First-principles data

Task: estimate the PBE0-D3(BJ) on r2SCAN+rVV10 geometries result for the reaction Si-N + H2 → Si-H + H-N of one molecule with one Si-N bond in glassy Si4O5N2 (reacting bond 1.84 Å, picked for a low TS and a low product, attacked Si CN = 3 O + 1 N, leaving N CN(Si) = 3, angles to the bond 110°/142°) (remark: barely checked against measurements; a learned potential made the glass; probably about 0.2 eV too low, to judge by coupled cluster on molecules).
Answer: transition-state energy relative to the gas-phase molecule and pristine glass 1.16 eV and activation energy relative to the molecule's lowest-energy state next to the bond 0.90 eV

Q: What does r2SCAN+rVV10 give for the reaction Al-O + H2 → Al-H + H-O of one molecule with one Al-O bond in glassy Al3O3N (one typical site, r(Al–O) = 1.76 Å, CN of attacked Al = 2 O + 2 N, CN of leaving O = 3 Al, θ(Al–O–Al) = 93°, 137° from the reacting bond) (remark: barely checked against measurements; a learned potential made the glass; other bonds change too; probably about 0.2 eV too low, to judge by coupled cluster on molecules; the search is unsure in glasses with a metal; the attacked bond doesn't fully break)?
A: The transition-state energy relative to the gas-phase molecule and pristine glass is 2.31 eV and the activation energy relative to the molecule's lowest-energy state next to the bond is 1.72 eV.

Task: estimate the r2SCAN+rVV10 result for the reaction Y-O + NH3 → Y-NH2 + H-O of one molecule with one Y-O bond in glassy Y2Si2O7 (one typical site: 2.37 Å bond, attacked Y with 7 O neighbors, leaving O with 1 Si and 2 Y neighbors, angles to the bond 87° and 129°) (remark: barely checked against measurements; a learned potential made the glass; other bonds change too; probably about 0.2 eV too low, to judge by coupled cluster on molecules; the search is unsure in glasses with a metal; the attacked bond doesn't fully break).
Answer: transition-state energy relative to the gas-phase molecule and pristine glass 2.48 eV and activation energy relative to the molecule's lowest-energy state next to the bond 0.73 eV

Task: estimate the rev-vdW-DF2 on r2SCAN+rVV10 geometries result for the reaction Si-O + H2S → Si-SH + H-O of one molecule with one Si-O bond in Si42C10O64 model of amorphous silicon oxycarbide containing 9 at.% carbon and no hydrogen (for one 1.68 Å Si–O bond selected for low transition-state energy, attacked Si coordinated by 3 O and 1 C, leaving O by 2 Si, Si–O–Si angle 125°) (remark: barely checked against measurements; the glass is a bond-switching model; probably about 0.2 eV too low, to judge by coupled cluster on molecules).
Answer: transition-state energy relative to the gas-phase molecule and pristine glass 0.44 eV and activation energy relative to the molecule's lowest-energy state next to the bond 0.92 eV

Q: What does PBE0-D3(BJ) on r2SCAN+rVV10 geometries give for the reaction Si-O + NH3 → Si-NH2 + H-O of one molecule with one Si-O bond in amorphous Si44O66 (SiOₓ, x = 1.5) (scissile bond of 1.63 Å chosen to give a low-energy product, attacked Si center 4-fold coordinated by O, departing O 2-fold by Si with a bond angle of 153°) (remark: barely checked against measurements; the glass is a bond-switching model; probably about 0.2 eV too low, to judge by coupled cluster on molecules)?
A: The transition-state energy relative to the gas-phase molecule and pristine glass is 0.88 eV and the activation energy relative to the molecule's lowest-energy state next to the bond is 1.24 eV.

Q: What does rev-vdW-DF2 on r2SCAN+rVV10 geometries give for the reaction B-C + CH3OH → B-OCH3 + H-C of one molecule with one B-C bond in amorphous SiBCN with 8% H (modelled as Si28B24N54C8H10) (at one 1.6 Å bond picked as typical, with the attacked B bonded to 2 N and 1 C, and the leaving C to 2 B and 2 Si at angles of 92°, 118° and 121° to the bond) (remark: barely checked against measurements; the glass is a bond-switching model; this glass's gap and easiest reactions may be those of defects; probably about 0.2 eV too low, to judge by coupled cluster on molecules)?
A: The transition-state energy relative to the gas-phase molecule and pristine glass is 2.47 eV.

Q: What does PBE0-D3(BJ) on r2SCAN+rVV10 geometries give for the reaction Si-N + CH3OH → Si-OCH3 + H-N of one molecule with one Si-N bond in glassy Si2N2O (for a single 1.73 Å bond selected for its low transition-state energy, attacked Si coordinated by 1 O and 3 N, leaving N by 3 Si at 93° and 156° to that bond) (remark: barely checked against measurements; a learned potential made the glass; probably about 0.2 eV too low, to judge by coupled cluster on molecules; the attacked bond doesn't fully break; a higher saddle may lie on the way)?
A: The transition-state energy relative to the gas-phase molecule and pristine glass is 0.82 eV.

Task: estimate the rev-vdW-DF2 on r2SCAN+rVV10 geometries result for the reaction Zn-O + NH3 → Zn-NH2 + H-O of one molecule with one Zn-O bond in amorphous ZnSnO3 (at one 1.92 Å bond picked for a low transition state, with the attacked Zn bonded to 4 O, and the leaving O to 2 Zn and 1 Sn at angles of 123° and 125° to the bond) (remark: barely checked against measurements; a learned potential made the glass; other bonds change too; probably about 0.2 eV too low, to judge by coupled cluster on molecules; the search is unsure in glasses with a metal; the attacked bond doesn't fully break).
Answer: transition-state energy relative to the gas-phase molecule and pristine glass 1.10 eV